Calculated properties

hybrid DFT (HSE06) predicts that Nb on the Si site in α-quartz SiO2 in P3221, #154 (μ_tot(q = +1) = 0 μB, μ_tot(q = 0) = 1 μB) (remark: such values missed their lab check) has a Franck–Condon relaxation energy in charge state +1 after a vertical transition from charge state 0 of 1.51 eV, a Huang-Rhys parameter for charge state +1, from the relaxed geometry of charge state 0 of 41, an effective vibrational energy ħΩ of the charge +1 state along the +1/0 configuration coordinate of 31 meV, a Franck–Condon relaxation energy in charge state 0 after a vertical transition from charge state +1 of 1.39 eV, a Huang-Rhys parameter for charge state 0, from the relaxed geometry of charge state +1 of 35 and an effective vibrational energy ħΩ of the charge 0 state along the +1/0 configuration coordinate of 33 meV.

DD-r2SCAN gives a Hf vacancy defect in baddeleyite-type HfO2 (total magnetic moment 1 μB for q = -1 and 0 μB for q = -2, metastable configuration at q = -2) (remark: one charge is never the lowest (negative U); such values missed their lab check) a Franck–Condon relaxation energy in charge state -1 after a vertical transition from charge state -2 of 1.82 eV and a Franck–Condon relaxation energy in charge state -2 after a vertical transition from charge state -1 of 2.02 eV.

HISS gives Cr on Si's site in 4H-SiC in P63mc (on the quasi-cubic site of Si, net spin 2 μB at charge 0 and 3 μB at charge -1) (remark: such values missed their lab check) a Franck–Condon relaxation energy in charge state 0 after a vertical transition from charge state -1 of 0.44 eV, a Huang-Rhys parameter for charge state 0, from the relaxed geometry of charge state -1 of 5.8, an effective vibrational energy ħΩ of the charge 0 state along the 0/-1 configuration coordinate of 70 meV, a Franck–Condon relaxation energy in charge state -1 after a vertical transition from charge state 0 of 0.47 eV, a Huang-Rhys parameter for charge state -1, from the relaxed geometry of charge state 0 of 6.1 and an effective vibrational energy ħΩ of the charge -1 state along the 0/-1 configuration coordinate of 70 meV.

DD-r2SCAN gives the N-Sb pair (N_i–Sb_Si) in Si-I (μ_tot(q = +1) = 1 μB, μ_tot(q = 0) = 0 μB) (remark: such values missed their lab check) a Franck–Condon relaxation energy in charge state +1 after a vertical transition from charge state 0 of 0.37 eV, a Huang-Rhys parameter for charge state +1, from the relaxed geometry of charge state 0 of 32, an effective vibrational energy ħΩ of the charge +1 state along the +1/0 configuration coordinate of 12 meV, a Franck–Condon relaxation energy in charge state 0 after a vertical transition from charge state +1 of 0.49 eV, a Huang-Rhys parameter for charge state 0, from the relaxed geometry of charge state +1 of 21 and an effective vibrational energy ħΩ of the charge 0 state along the +1/0 configuration coordinate of 24 meV.

DD-r2SCAN predicts that O on the N site in beta-Si3N4 (N site, CN = 3 (Si), d_avg = 1.74 Å, M = 1 μB (q = -2), 0 μB (q = -3), metastable at q = -2) (remark: it has rearranged away from the named sites; one charge is never the lowest (negative U); such values missed their lab check) has a Franck–Condon relaxation energy in charge state -2 after a vertical transition from charge state -3 of 1.00 eV, a Huang-Rhys parameter for charge state -2, from the relaxed geometry of charge state -3 of 16, an effective vibrational energy ħΩ of the charge -2 state along the -2/-3 configuration coordinate of 54 meV, a Franck–Condon relaxation energy in charge state -3 after a vertical transition from charge state -2 of 1.02 eV, a Huang-Rhys parameter for charge state -3, from the relaxed geometry of charge state -2 of 15 and an effective vibrational energy ħΩ of the charge -3 state along the -2/-3 configuration coordinate of 58 meV.

DD-r2SCAN gives Hg on Ga's site in wurtzite GaN in P63mc (net spin 2 μB at charge +1 and 1 μB at charge 0) (remark: such values missed their lab check) a Franck–Condon relaxation energy in charge state +1 after a vertical transition from charge state 0 of 0.38 eV, a Huang-Rhys parameter for charge state +1, from the relaxed geometry of charge state 0 of 15, an effective vibrational energy ħΩ of the charge +1 state along the +1/0 configuration coordinate of 17 meV, a Franck–Condon relaxation energy in charge state 0 after a vertical transition from charge state +1 of 0.49 eV, a Huang-Rhys parameter for charge state 0, from the relaxed geometry of charge state +1 of 18 and an effective vibrational energy ħΩ of the charge 0 state along the +1/0 configuration coordinate of 21 meV.